DFT results

PET-MAD-S 1.6+D3(BJ) (machine-learned potential) gives Cd4S3Te (P-43m) ([111] axis strained uniaxially by +0.8%) a lowest optical phonon at the zone centre (negative if imaginary) of 43.15 cm⁻¹.
CHGNet 0.3.0 (machine-learned potential) predicts that AsGaInSb (P3m1) has a lowest optical phonon at the zone centre (negative if imaginary) of 23.08 cm⁻¹.
DFT (PBEsol) gives AuCuSbBi (P3m1) a lowest optical phonon at the zone centre (negative if imaginary) of 70.30 cm⁻¹.
DFT (PBEsol) gives MgN2Pb (R-3m) a lowest optical phonon at the zone centre (negative if imaginary) of 161.9 cm⁻¹.
DFT (PBEsol) gives BiCoTi (F-43m) a lowest optical phonon at the zone centre (negative if imaginary) of 208.1 cm⁻¹.
DFT (PBE) gives cubic potassium chlorostannate (Fm-3m) (+0.75% (001) biaxial strain) a lowest optical phonon at the zone centre (negative if imaginary) of -42.02 cm⁻¹.
PET-OMat-S (machine-learned potential) gives HfNbNi2 (P4/mmm) (at 6 gigapascals) a lowest optical phonon at the zone centre (negative if imaginary) of 99.71 cm⁻¹.
PBEsol+D3(BJ)-ATM gives GeSiC2 (P-6m2) (+1% uniaxial strain along [0001], other dimensions held) a lowest optical phonon at the zone centre (negative if imaginary) of 51.18 cm⁻¹, a mean electronic relative permittivity of 9.727 and a long-wavelength refractive index (mean over directions) of 3.119.